Simulation summary

1. interstitial O at the coincidence interface of Si-terminated NiSi2(111) with Ti-terminated TiN(111), lowest-energy site, one solute atom per 0.88 nm², 7:12 surface unit cell match, twist angle 10.9°, TiN strain -2.8% and -2.8%: r2SCAN (remark: an idealized interface, with no sites tried inside the TiN) nearest Si neighbour distance from the O solute 1.71 Å, nearest Ti neighbour distance from the O solute 1.98 Å, q_Bader of the O solute -1.56 e, atomic magnetic moment of the O solute, Hirshfeld partitioning 0.00 μ_B, atomic volume of the O solute (Voronoi) 10.7 Å3
2. interstitial O at the coincidence interface of Si-terminated CoSi2(111) with N-terminated wurtzite AlN(000-1), lowest-energy site, one solute atom per 1.10 nm², 9:13 surface unit cell match, twist angle 13.9°, AlN strain 0.7% and 0.7%: r2SCAN (remark: an idealized interface, with no sites tried inside the AlN; a lower, rearranged form isn't counted; may not be fully relaxed) nearest Si neighbour distance from the O solute 1.78 Å, q_Bader of the O solute -1.75 e, atomic volume of the O solute (Voronoi) 11.3 Å3
3. interfacial O in the Ru(0001)/β-Si3N4(0001) coincidence-lattice supercell, lowest-energy site, one solute atom per 1.58 nm², 25:3 surface unit cell match, twist angle 30°, Si3N4 strain 2.6% and 2.6%: r2SCAN (remark: an idealized interface, with no sites tried inside the Si3N4) nearest Si neighbour distance from the O solute 1.65 Å, nearest Ru neighbour distance from the O solute 2.00 Å, q_Bader of the O solute -1.34 e, atomic volume of the O solute (Voronoi) 10.5 Å3